First-principles data

Calculations on amorphous zinc germanium tungsten magnesium oxide (Ge/(Zn+Ge+W+Mg) = 0.2, W/(Zn+Ge+W+Mg) = 0.2, Mg/(Zn+Ge+W+Mg) = 0.1) with r²SCAN+rVV10 (remark: a learned potential made the glass) yield a density of 5.417 g/cm³, a Young's modulus of 67.4 GPa, a mean coordination of the cations of 4.55, a mean bond length of 1.915 Å and a formation energy of -1.95 eV/atom.
Calculations on a-SiAlYON (21.5 at.% Si, 13.8 at.% Al, 5.3 at.% Y, 35.7 at.% O and 23.8 at.% N) with r²SCAN+rVV10 (remark: a learned potential made the glass) yield a density of 3.286 g/cm³, a Young's modulus of 153 GPa, a mean coordination of the cations of 4.45, a mean bond length of 1.869 Å and a formation energy of -2.37 eV/atom.
Calculations on amorphous tantalum titanium oxide (Ta0.88Ti0.12O2.44) with r2SCAN (remark: a learned potential made the glass) yield a static dielectric constant of 21.1.
With r²SCAN+rVV10, we obtain for amorphous Zn65Ga35 oxide (remark: a learned potential made the glass) a density of 5.350 g/cm³, a Young's modulus of 94.0 GPa, a mean coordination of the cations of 4.21, a mean bond length of 1.944 Å and a formation energy of -1.72 eV/atom.
With r2SCAN, we obtain for amorphous magnesium silicon titanium oxide (Si/(Mg+Si+Ti) = 0.43, Ti/(Mg+Si+Ti) = 0.07) (remark: a learned potential made the glass) a formation energy of -2.945 eV/atom.
Calculations on a-Te-Ga (15 at.% Ga, balance Te) with r²SCAN+D3 (remark: a learned potential made the glass) yield a formation energy of -0.0405 eV/atom.
Calculations on amorphous Ge16Te60Se24 with r²SCAN with HSE06's shift (remark: a learned potential made the glass) yield a refractive index at 1550 nm of 3.676.
Calculations on amorphous Pb50Bi28Te22 oxide with r²SCAN with HSE06's shift (remark: a learned potential made the glass) yield a calculated Tauc gap of 3.08 eV and a refractive index at 633 nm of 2.219.
With r2SCAN, we obtain for a-Zr-N-W (28 at.% N and 22 at.% W, balance Zr) (remark: a learned potential made the glass) a density of 9.064 g/cm³, a mean coordination of 10.6, a mean bond length of 2.851 Å and a formation energy of -0.708 eV/atom.
Calculations on amorphous silicon aluminum oxide (Al/(Si+Al) = 0.44) with r²SCAN with HSE06's shift (remark: a learned potential made the glass) yield a calculated Tauc gap of 6.46 eV and a refractive index at 633 nm of 1.535.
With r2SCAN, we obtain for Co-Fe-B metallic glass (37 at.% Fe and 19 at.% B, balance Co) (remark: a learned potential made the glass) a density of 7.895 g/cm³, a mean coordination of 12.3, a mean bond length of 2.446 Å and a formation energy of 0.0147 eV/atom.
Calculations on a-S-Sb-Ge-Ga (22 at.% Sb, 9 at.% Ge and 7 at.% Ga, balance S) with r²SCAN+D3 (remark: a learned potential made the glass) yield a calculated gap without tail states of 2.21 eV.
Calculations on amorphous silicon lithium boron oxide (Li/(Si+Li+B) = 0.25, B/(Si+Li+B) = 0.14) with r²SCAN+rVV10 (remark: a learned potential made the glass) yield a density of 2.287 g/cm³, a Young's modulus of 64.0 GPa, a mean coordination of the cations of 3.82, a mean bond length of 1.684 Å and a formation energy of -2.82 eV/atom.
With r2SCAN, we obtain for amorphous silicon aluminum calcium oxide (Al/(Si+Al+Ca) = 0.36, Ca/(Si+Al+Ca) = 0.14) (remark: a learned potential made the glass) a static dielectric constant of 6.55.
With r²SCAN+rVV10, we obtain for amorphous Ge37Te50Se13 (remark: a learned potential made the glass) a density of 5.251 g/cm³, a Young's modulus of 23.2 GPa, a mean coordination of 2.75, a mean bond length of 2.619 Å and a formation energy of 0.00834 eV/atom.
With r²SCAN+rVV10, we obtain for amorphous zirconium bismuth niobium oxide (Bi/(Zr+Bi+Nb) = 0.29, Nb/(Zr+Bi+Nb) = 0.2) (remark: a learned potential made the glass) a density of 6.381 g/cm³, a Young's modulus of 93.6 GPa, a mean coordination of the cations of 6.09, a mean bond length of 2.152 Å and a formation energy of -2.91 eV/atom.
Calculations on amorphous niobium tantalum hafnium oxide (Ta/(Nb+Ta+Hf) = 0.45, Hf/(Nb+Ta+Hf) = 0.05) with r2SCAN (remark: a learned potential made the glass) yield a static dielectric constant of 18.8.
Calculations on a-Se-Ge-As (25 at.% Ge and 9 at.% As, balance Se) with r²SCAN+D3 (remark: a learned potential made the glass) yield a formation energy of -0.148 eV/atom.
Calculations on a-Se-Te-Ge (29 at.% Te and 25 at.% Ge, balance Se) with r²SCAN with HSE06's shift (remark: a learned potential made the glass; this method failed a lab check: Tauc gap, between like materials) yield a calculated Tauc gap of 1.12 eV.
Calculations on amorphous Ge11Si6Se44Te39 with r²SCAN with HSE06's shift (remark: a learned potential made the glass; this method failed a lab check: Tauc gap, between like materials) yield a calculated Tauc gap of 1.06 eV.
With r²SCAN with HSE06's shift, we obtain for a-Sb-Se-As-S (33 at.% Se, 15 at.% As and 12 at.% S, balance Sb) (remark: a learned potential made the glass) a refractive index at 1550 nm of 3.701.
Calculations on amorphous Ge40Se55Te5 with r²SCAN+rVV10 (remark: a learned potential made the glass) yield a density of 4.533 g/cm³, a Young's modulus of 21.9 GPa, a mean coordination of 2.76, a mean bond length of 2.429 Å and a formation energy of -0.159 eV/atom.
Calculations on amorphous Sn62In38 oxide with r²SCAN+rVV10 (remark: a learned potential made the glass) yield a density of 6.744 g/cm³, a Young's modulus of 119 GPa, a mean coordination of the cations of 5.86, a mean bond length of 2.104 Å and a formation energy of -1.77 eV/atom.
With r²SCAN with HSE06's shift, we obtain for a-Se-Ge-S (36 at.% Ge and 27 at.% S, balance Se) (remark: a learned potential made the glass) a refractive index at 1550 nm of 2.398.